Calculated properties

With harmonic transition-state theory on r2SCAN+rVV10//rev-vdW-DF2, we obtain for the reaction Si3H8* → SiH3SiH2* + SiH3* on Si-terminated CoSi2(111) precovered with 3.4 (EtCp) per nm² (1.49 nm² cell) (remark: the same calculation in rev-vdW-DF2 missed its lab check on clean surfaces' barriers; the layer has a lower arrangement that the search missed; only an estimate, as no saddle converged) a 200 °C forward rate constant, log10(k/s⁻¹) of -18.9, a 300 °C forward rate constant, log10(k/s⁻¹) of -13.2, a 400 °C forward rate constant, log10(k/s⁻¹) of -9.1 and a log10 of the unblocked reaction probability per gas-surface encounter at 300 °C (no blocking by the layer) of -26.2.
With r²SCAN, we obtain for a Zn atom (bonded to 4 O; 2.82 Å from the defect) at an O vacancy holding two H (charge 0; as two H on metals; the missing O was bonded to 2 Ga and 1 Zn; nearest metals Zn at 1.7 Å, Ga at 1.9 Å, Ga at 2.1 Å, Ga at 3.1 Å and Zn at 3.3 Å) in non-crystalline In–Ga–Zn oxide with [In]:[Ga]:[Zn] = 1:2:1 (remark: not checked against measurements; a learned potential made the glass; with the core hole its sign may differ) an initial-state Zn 1s core-level binding energy shift relative to the Zn average in the defect-free film of -0.17 eV and an initial-state ΔBE(Zn 1s) vs. the same atom without the defect of 0.16 eV.
Calculations on Hf substituting for Pb in galena (PbS) (under the most favourable growth conditions for the dopant, Δμ_Hf = -2.83 eV and Δμ_Pb = 0 eV relative to the elemental phases) with r2SCAN+rVV10 with HSE06 band edges (remark: not checked against measurements) yield a formation energy at the VBM for charge state +2 of -0.96 eV and a formation energy with the Fermi level at midgap of -0.15 eV.
With HSE06-D3(BJ)//r2SCAN+rVV10 with a CCSD(T) cluster correction, we obtain for the etch step (*N)2(*NH)SiF + HF(g) + H2O(g) → (*N)2SiF2···*NH2 + H2O(g) (HF adding across the Si-N back bond (to *NH), with H2O as the proton's relay; biaxially strained by +4%) on (0001)-oriented β-Si3N4 covered by NH2 and NH species at respective areal densities of 6.0 and 6.0 per nm² (in-plane cell area of 1.62 nm²) (remark: not checked against measurements) an E_coads (both molecules before reaction, negative when bound) of -1.28 eV.
Calculations on the reaction Al(C2H5)3* + ZrCl4* → Al(C2H5)3Cl* + ZrCl3* on Al-terminated D023-ZrAl3(110) with rev-vdW-DF2 (remark: this method puts whole depositions too far uphill) yield a reaction energy with each species adsorbed separately of 0.96 eV.
With GGA-PBEsol, we obtain for the band of the Hf-N stretch of N bonded to two C and Hf (mixed with the skeletal bend at N bonded to two C and Hf; N-C stretch of CH2 bonded to C and N; the lower in wavenumber of 2 such; 2 modes per cell) at the reacting site before the step O-H* + O-Hf(NEtMe)3* → (O)2Hf(NEtMe)2* + HNEtMe (earlier: Hf(NEtMe)4 binds at O-H and loses NEtMe as HNEtMe) on OH-terminated amorphous SiO2 (4.1 OH nm⁻²) (simulation cell of 1.5 nm²) (remark: one small patch, and a learned potential made the glass) a bond length averaged over the stretching bonds of 2.044 Å.
Calculations on the reaction Hf(CH3)2Cp2(g) + 1/2 Si2H6(g) → HfSi(s) + 2 CpH(g) + 1/2 C2H4(g) + 1/2 H2(g) + CH4(g) with r2SCAN+rVV10//rev-vdW-DF2 (remark: this method missed its lab check, putting depositions too far uphill) yield an electronic contribution to the reaction energy of 0.62 eV, a Gibbs free energy change at 200 °C for gaseous reactants and products each at 1 bar of -0.91 eV, a Gibbs free energy change at 300 °C for gaseous reactants and products each at 1 bar of -1.23 eV and a Gibbs free energy change at 400 °C for gaseous reactants and products each at 1 bar of -1.54 eV.
Calculations on the reaction O(surface) + H2S(g) → S(surface) + H2O(g) on initially bare bixbyite Y2O3(111), after replacing 0.5 O per nm² by S (1.94 nm² cell) with HSE06//r2SCAN+rVV10 (remark: not checked against measurements) yield an average reaction energy from zero to this coverage of -0.41 eV.
With r²SCAN, we obtain for V_O with added S near the a-SiO2/a-InGaZnO4 interface (model 2) (z = 1.3 Å into amorphous InGaZnO4, with z = 0 at interface 2) (remark: one site in one model; shallow levels aren't counted; the passivant doesn't stay bonded at the defect; includes a wider rearrangement of the stack; a more oxidized form may be more stable; its depth differs with its charge) an equilibrium trap charge state with E_F at E_v of a-InGaZnO4 of 6 e.
Calculations on a zinc–sulfur divacancy in zinc-blende ZnS (F-43m, no. 216) (charge 0, atom: S with 3 Zn at 2.25 to 2.27 Å, 2.2 Å from the defect) with r²SCAN yield a net Bader charge on S in the ground state of -0.89 e and a Δq_Bader(S) relative to the pristine bulk of 0.05 e.
With RPBE//rev-vdW-DF2, we obtain for Rh(CH2CHCH2)3(a) → Rh(CH2CHCH2)2(a) + CH2CHCH2(a) on oxygen-precovered rhodium (211) at 7.9 O nm⁻² (A = 1.78 nm²) (remark: it binds differently on the clean surface; the clean surface's value is doubtful) a change in apparent activation energy relative to the clean surface, both measured from the gas phase of 2.47 eV.
Calculations on the band of the scissor of PH2 bonded to Ge (one mode per cell) at the reacting site after the step PH3(g) → PH2* + H* (at two bonded surface atoms (bare Ge and bare Ge)) on Si(110) covered with hydrogen except at the reacting site (simulation cell of 1.3 nm²) with GGA-PBEsol (remark: not checked against measurements; the product may have lower forms) yield an infrared intensity I_⊥ (per cell, field perpendicular to the surface plane) of 0.0 km/mol.
With PBEsol on r2SCAN geometries, we obtain for vacancy-mediated Sn diffusion in TiSi (Pnma, no. 62) (on the Si site, paired with a V_Si, axes b < c < a) (remark: the same calculation in r2SCAN missed its lab check) an E_a for diffusion at constant c_v of 2.92 eV.
Calculations on a single Ir adatom on graphene under 3% of biaxial tension with transition-state theory on r2SCAN+rVV10 (remark: this method missed its lab check on barriers; only a scale, as the barrier is under 3 kT) yield a jump rate per path along the easiest diffusion direction at 25 °C of 1.2e+11 s⁻¹, a jump rate per path along the easiest diffusion direction at 100 °C of 1.8e+11 s⁻¹, a jump rate per path along the easiest diffusion direction at 250 °C of 3e+11 s⁻¹ and a jump rate per path along the easiest diffusion direction at 400 °C of 4e+11 s⁻¹.
With ωB97M-V/SMD//B3LYP-D4, we obtain for the first transition state for Si–O bond cleavage in Si(OSiH3)F2-OSiH3 (SiO2 cluster model) by H3PO4 in water (no further explicit waters, etchant at 1 mol/L, associative path; at this point: Si-O forms) a Si-O Wiberg bond order (bond to the leaving group) of 0.70, an IAO partial charge of the central Si of 2.01 e, a partial charge on the leaving oxygen from intrinsic atomic orbital analysis of -1.01 e and a Wiberg index for the partially formed Si-O bond of 0.23.
With r2SCAN+rVV10, we obtain for Nb_5 cluster on TiN(111) with O at 100% of the next-layer N sites (most stable configuration found, no reaction with the surface) (remark: this method missed its lab check; a larger cell may hold a lower, longer shape; an idealized termination) a binding energy per atom relative to isolated adatoms (positive = bound) of -0.09 eV, an E/atom above the bulk metal of 1.90 eV and a binding energy per atom relative to free atoms (positive = bound) of 4.86 eV.